DFT results

amorphous SiO2 with 4.1 OH/nm², band of the antisymmetric Si-O stretch of O bonded to two Si (mixed with the rock of CH3 bonded to N; antisymmetric N-C stretch of CH3 bonded to N; one mode per cell) at the reacting site after the step O-H* + SiMe2(NMe2)2 → O-SiMe(NMe2)2* + CH4, 1.5 nm² cell | rev-vdW-DF2 (remark: not checked against measurements; one small patch, and a learned potential made the glass; the product may have lower forms) | infrared intensity (per cell, field normal to the surface) 8.8 km/mol